Simulation summary

MgZnO₂ in Pmc2₁, K replacing Zn, chemically ordered alloy by DD-RSH-CAM (remark: a further charge may be stable; this method missed its lab check) => max. stable charge state q 1 e, minimum stable charge state -1 e
bare (0001)-oriented β-Si3N4 surface, surface N atom (bonded to 2 Si, and to C of the adsorbate; 0.3 Å below the adsorbate-free surface's top heavy atom) beside intact adsorbed Ru(EtCp)2, coverage 0.67 per nm² by r2SCAN on r2SCAN+rVV10 geometries (remark: the surface is metastable, as it has a lower form; partly dissociated, with a bond stretched by over 18%) => Bader charge on N in the ground state -1.91 e, q_Bader(N) with the core hole (hole charge included) -1.53 e
BP (F-43m) with Sn on 3.12% of the B sites (1.3×10²¹ cm⁻³), periodic array of neutral dopants, at the undoped r2SCAN lattice, no spin-orbit coupling by HSE06 on r2SCAN geometries (remark: not checked against measurements) => dopant scattering strength for electrons 0.04 eV from the band edge at scattering vector 0.69 Å⁻¹, as rms matrix element times cell volume 4 eV Å³
CH4 on clean GaSb(110), coverage 0.63 per nm², intact by r2SCAN+rVV10 => nearest nonbonded approach of adsorbate C to surface Ga 3.29 angstrom, largest change in d(C–H) from the free to the adsorbed molecule 0.004 angstrom
gaseous BI2, name: boron diiodide by binary-encounter-Bethe (BEB) theory on G0W0 levels//ωB97X-D3(BJ) (remark: this method missed its lab check) => total electron ionization (EI) cross-section maximum 13.0 Å²
4H-SiC, carbon–fluorine complex (C(Si)–F(C)), on the hexagonal site of Si and the quasi-cubic site of C, net spin 0 μB at charge +3 and 1 μB at charge +2, in a metastable form at charge +3 by HISS (remark: this method missed its lab check) => charge-state transition level (3+/2+) referenced to the VBM 1.06 eV, charge-state transition level (3+/2+) under the CBM 2.62 eV
Pd5/Rh(111), lowest heaped or upright form by DFT (PBEsol) => min. d(Pd–Pd), intracluster 2.60 angstrom, shortest adsorbate–Rh(surface) distance 2.55 angstrom, cluster net charge from Bader analysis -0.15 e, net Hirshfeld spin moment of the cluster 0.0 μB, energy to detach the cluster from the support with its shape held frozen (positive if bound) 9.84 eV
diamond cubic Si in Fd-3m, Bi on Si's site next to Pt on Si's site, charge 0, spin 1/2, about Cs symmetry, nucleus: Si with 4 Si at 2.35 to 2.36 Å, 3.47 Å from the atom with the most spin by DD-PBE0 on HSE06 geometries (remark: the ground state is unsure) => Voronoi spin population of the atom 0.035 electrons
a shorted capacitor of polar (Pca21) HfO2 (001) between W(110) electrodes, 8 cation planes thick, bcc W strained to fit the film, abrupt single-domain model, polarization counted from cubic fluorite, with 1 O added for each outermost cation at its top interface, polarized toward the top interface by r2SCAN+rVV10 (remark: not checked against measurements) => film-center-to-bulk ratio of out-of-plane polarization 99 %
(101) surface of α-cristobalite SiO2 with a single-silanol density of 4.9 nm⁻², O atom (in CHCuO2; bonded to C and Cu; one of 2 alike) of the adsorbed product of the step O-Cu(hfac)* + HCOOH → O-Cu(O2CH)* + Hhfac (earlier: Cu(hfac)2 binds at O-H and loses hfac as Hhfac), coverage 0.61 per nm² by PBEsol ΔSCF on r2SCAN+rVV10 geometries (remark: its lab check passed, but had no case like this; the product may have lower forms) => O 1s BE (vs. E_vac of the adsorbate-free surface, one-point calibration to experiment) 537.89 eV, O 1s CLS relative to the substrate component -0.05 eV
hcp Co in P63/mmc, Pd on Co's site next to a vacancy of Co, in the lowest form on its migration path by DFT (PBEsol) (remark: a rival form or path lies close; the same calculation in RPBE missed its lab check) => relaxation volume 1.4 Å3
rhombohedral ordered PbZr0.5Ti0.5O3 in R3m, hafnium on the titanium site (Hf(Ti)) by hybrid DFT (HSE06) (remark: this charge state isn't settled) => closest hafnium–oxygen distance, charge state +2 1.97 angstrom, displacement of Hf from the lattice site in charge state +2 0.05 angstrom
amorphous Ga-Zn oxide (Ga:Zn = 1:1), Zn atom (bonded to 4 O; to 5 O without the defect; 2.42 Å from the defect) at interstitial H (charge -1; as H on metal; nearest metals Zn at 1.6 Å, Zn at 2.2 Å, Zn at 2.4 Å, Zn at 2.8 Å and Ga at 2.8 Å) by DFT (r2SCAN) (remark: not checked against measurements; a learned potential made the glass; usually not the lowest form at this charge; includes a lasting rearrangement of the glass; without the cell's charged background, about 0.2 eV higher per unit of positive charge; with the core hole its sign may differ) => initial-state Zn 1s core-level shift (CLS) from the mean Zn binding energy in the defect-free film -0.02 eV, Zn 1s BE shift (initial state only, same atom, defective minus pristine) 0.10 eV
fluorinated (-111) surface of monoclinic HfO2 with 18.3 F atoms per nm², surface F atom (bonded to Hf; 0.5 Å below the adsorbate-free surface's top heavy atom) beside intact adsorbed AsH3, coverage 0.76 per nm² by r2SCAN on r2SCAN+rVV10 geometries (remark: the surface is metastable, as it has a lower form; a bond of the surface opens) => Bader charge on F in the ground state -0.68 e, q_Bader(F) with the core hole (hole charge included) 0.04 e
gas-phase dissociation Ni(CO)2(NCMe)⁻ → Ni(CO)2⁻ + MeCN, NCMe: acetonitrile by ωB97M-V//ωB97X-D3(BJ) (remark: not checked against measurements; the double hybrid and the other functionals disagree; the ion may have a lower form) => 0 K dissociation energy 0.66 eV
O abstraction from HCHO* forming CH2* and O* on Mo(110) functionalized with 2.3 acac per nm², 1.75 nm² cell, acac: acetylacetonate by RPBE//rev-vdW-DF2 (remark: the layer has a lower arrangement that the search missed) => forward barrier E_a,fwd, referenced to the adsorbed reactant 0.55 eV